Simulation summary

At the PET-OMat, harmonic, on a structure that the potential relaxed and DFT didn't level, the vanadium copper phosphide VCu3P2 [C2/m, no. 12] shows a minimum optical mode frequency at Γ from a machine-learning force field (MLFF, imaginary modes negative) of 15 cm-1, an ω_max(Γ) (MLIP, no LO-TO splitting) of 432 cm-1, a MLIP-predicted frequency of the softest cell-doubling mode (negative for an unstable mode) of -23 cm-1, a wavenumber of the largest imaginary mode from a machine-learned force field (written as negative, 0 if absent) of -23 cm-1 and an upper limit of the phonon spectrum predicted by an ML potential of 436 cm-1.

At the PET-MAD, harmonic, on a structure that the potential relaxed and DFT didn't level, Ca3NbO5 [P21/c] shows a minimum optical mode frequency at Γ from a machine-learning force field (MLFF, imaginary modes negative) of 48 cm-1, an ω_max(Γ) (MLIP, no LO-TO splitting) of 676 cm-1, a MLIP-predicted frequency of the softest cell-doubling mode (negative for an unstable mode) of 32 cm-1, a wavenumber of the largest imaginary mode from a machine-learned force field (written as negative, 0 if absent) of 0 cm-1, an upper limit of the phonon spectrum predicted by an ML potential of 676 cm-1 and an average vibrational frequency calculated with a machine-learned force field of 320 cm-1.

At the PET-OMat, harmonic, on a structure that the potential relaxed and DFT didn't level, the barium yttrium indium silicide BaY3InSi2 [Pm, no. 6] shows a minimum optical mode frequency at Γ from a machine-learning force field (MLFF, imaginary modes negative) of 16 cm-1, an ω_max(Γ) (MLIP, no LO-TO splitting) of 340 cm-1, a MLIP-predicted frequency of the softest cell-doubling mode (negative for an unstable mode) of 5 cm-1, a wavenumber of the largest imaginary mode from a machine-learned force field (written as negative, 0 if absent) of 0 cm-1, an upper limit of the phonon spectrum predicted by an ML potential of 341 cm-1 and an average vibrational frequency calculated with a machine-learned force field of 141 cm-1.

At the PET-OMat, harmonic, on a structure that the potential relaxed and DFT didn't level, intermetallic Sr3Mo2Al3 [Cmcm, no. 63] shows a minimum optical mode frequency at Γ from a machine-learning force field (MLFF, imaginary modes negative) of 6 cm-1, an ω_max(Γ) (MLIP, no LO-TO splitting) of 356 cm-1, a MLIP-predicted frequency of the softest cell-doubling mode (negative for an unstable mode) of 2 cm-1, a wavenumber of the largest imaginary mode from a machine-learned force field (written as negative, 0 if absent) of 0 cm-1, an upper limit of the phonon spectrum predicted by an ML potential of 361 cm-1 and an average vibrational frequency calculated with a machine-learned force field of 165 cm-1.

According to PET-MAD, harmonic, on a structure that the potential relaxed and DFT didn't, Ti2CN4 [Pnma, no. 62] has a minimum optical mode frequency at Γ from a machine-learning force field (MLFF, imaginary modes negative) of 92 cm-1, an ω_max(Γ) (MLIP, no LO-TO splitting) of 1437 cm-1, a MLIP-predicted frequency of the softest cell-doubling mode (negative for an unstable mode) of 64 cm-1, a wavenumber of the largest imaginary mode from a machine-learned force field (written as negative, 0 if absent) of 0 cm-1, an upper limit of the phonon spectrum predicted by an ML potential of 1437 cm-1 and an average vibrational frequency calculated with a machine-learned force field of 534 cm-1.

At the PET-MAD, harmonic, on a structure that the potential relaxed and DFT didn't level, Zn3GaN3 [P21/c] shows a minimum optical mode frequency at Γ from a machine-learning force field (MLFF, imaginary modes negative) of 52 cm-1, an ω_max(Γ) (MLIP, no LO-TO splitting) of 715 cm-1, a MLIP-predicted frequency of the softest cell-doubling mode (negative for an unstable mode) of 29 cm-1, a wavenumber of the largest imaginary mode from a machine-learned force field (written as negative, 0 if absent) of 0 cm-1, an upper limit of the phonon spectrum predicted by an ML potential of 735 cm-1 and an average vibrational frequency calculated with a machine-learned force field of 316 cm-1.

According to PET-OMat, harmonic, on a structure that the potential relaxed and DFT didn't, SnVO2 [P21/c] has a minimum optical mode frequency at Γ from a machine-learning force field (MLFF, imaginary modes negative) of 9 cm-1, an ω_max(Γ) (MLIP, no LO-TO splitting) of 646 cm-1, a MLIP-predicted frequency of the softest cell-doubling mode (negative for an unstable mode) of 1 cm-1, a wavenumber of the largest imaginary mode from a machine-learned force field (written as negative, 0 if absent) of 0 cm-1, an upper limit of the phonon spectrum predicted by an ML potential of 655 cm-1 and an average vibrational frequency calculated with a machine-learned force field of 290 cm-1.

According to PET-OMat, harmonic, on a structure that the potential relaxed and DFT didn't, FeCoRhSbAs4 [Cc, no. 9] has a minimum optical mode frequency at Γ from a machine-learning force field (MLFF, imaginary modes negative) of -70 cm-1, an ω_max(Γ) (MLIP, no LO-TO splitting) of 302 cm-1, a MLIP-predicted frequency of the softest cell-doubling mode (negative for an unstable mode) of -70 cm-1, a wavenumber of the largest imaginary mode from a machine-learned force field (written as negative, 0 if absent) of -70 cm-1 and an upper limit of the phonon spectrum predicted by an ML potential of 302 cm-1.

According to PET-OMat, harmonic, on a structure that the potential relaxed and DFT didn't, NdNi2SbO6 [Pnma, no. 62] has a minimum optical mode frequency at Γ from a machine-learning force field (MLFF, imaginary modes negative) of 81 cm-1, an ω_max(Γ) (MLIP, no LO-TO splitting) of 711 cm-1, a MLIP-predicted frequency of the softest cell-doubling mode (negative for an unstable mode) of 48 cm-1, a wavenumber of the largest imaginary mode from a machine-learned force field (written as negative, 0 if absent) of 0 cm-1, an upper limit of the phonon spectrum predicted by an ML potential of 723 cm-1 and an average vibrational frequency calculated with a machine-learned force field of 336 cm-1.

According to PET-OMat, harmonic, on a structure that the potential relaxed and DFT didn't, Co3O2(TeO3) [P-1, no. 2] has a minimum optical mode frequency at Γ from a machine-learning force field (MLFF, imaginary modes negative) of 22 cm-1, an ω_max(Γ) (MLIP, no LO-TO splitting) of 726 cm-1, a MLIP-predicted frequency of the softest cell-doubling mode (negative for an unstable mode) of 12 cm-1, a wavenumber of the largest imaginary mode from a machine-learned force field (written as negative, 0 if absent) of 0 cm-1, an upper limit of the phonon spectrum predicted by an ML potential of 753 cm-1 and an average vibrational frequency calculated with a machine-learned force field of 291 cm-1.

According to PET-MAD, harmonic, on a structure that the potential relaxed and DFT didn't, CsNa2YBi2 [Pbcm] has a minimum optical mode frequency at Γ from a machine-learning force field (MLFF, imaginary modes negative) of 21 cm-1, an ω_max(Γ) (MLIP, no LO-TO splitting) of 193 cm-1, a MLIP-predicted frequency of the softest cell-doubling mode (negative for an unstable mode) of 11 cm-1, a wavenumber of the largest imaginary mode from a machine-learned force field (written as negative, 0 if absent) of 0 cm-1, an upper limit of the phonon spectrum predicted by an ML potential of 193 cm-1 and an average vibrational frequency calculated with a machine-learned force field of 97 cm-1.

At the PET-OMat, harmonic, on a structure that the potential relaxed and DFT didn't level, the barium copper cobalt nitride Ba2CuCoN2 [P2_1/c, no. 14] shows a minimum optical mode frequency at Γ from a machine-learning force field (MLFF, imaginary modes negative) of 29 cm-1, an ω_max(Γ) (MLIP, no LO-TO splitting) of 879 cm-1, a MLIP-predicted frequency of the softest cell-doubling mode (negative for an unstable mode) of 14 cm-1, a wavenumber of the largest imaginary mode from a machine-learned force field (written as negative, 0 if absent) of 0 cm-1, an upper limit of the phonon spectrum predicted by an ML potential of 879 cm-1 and an average vibrational frequency calculated with a machine-learned force field of 234 cm-1.